{"formula": "Na3BiS4", "sg": "I-42m", "case": "on the lattice of Ag3BiS4", "xc": "HSE06", "calculated energy band gap [eV]": 2.6}
{"formula": "Mg2Pd3Sb", "sg": "P-3m1", "case": "+2.4% biaxial strain in the (0001) plane", "xc": "OFR2", "average volume per atom [Å3/atom]": 17}
{"formula": "AuNiP", "sg": "P4/nmm", "xc": "PBEsol", "average volume per atom [Å3/atom]": 14}
{"formula": "cubic Ca2Si", "sg": "Fm-3m", "xc": "PBEsol", "calculated energy band gap [eV]": 0.5, "measured": "Ca2Si (Pnma): band gap = 0.9 eV (298 K)"}
{"formula": "tetragonal AsOCl", "sg": "P4/nmm", "xc": "rev-vdW-DF2", "lowest zone-centre optic mode frequency (negative when imaginary) [cm^-1]": -145.9}
{"formula": "monoclinic HfZrS3Se", "sg": "Cm", "xc": "optPBE-vdW", "m_h* (harmonic average over directions) [m₀]": 0.339}
{"formula": "monoclinic Li2TeI3Br3", "sg": "Cm", "xc": "MACE-MPA-0+D3(BJ) (machine-learned potential)", "formation energy from the elements [eV per atom]": -1.1}
{"formula": "tetragonal RuAl2", "sg": "I4/mmm", "case": "[110] axis strained uniaxially by -1.5%", "xc": "PBEsol", "remark": "without LO-TO splitting", "highest-frequency Γ mode without LO–TO splitting [cm^-1]": 450}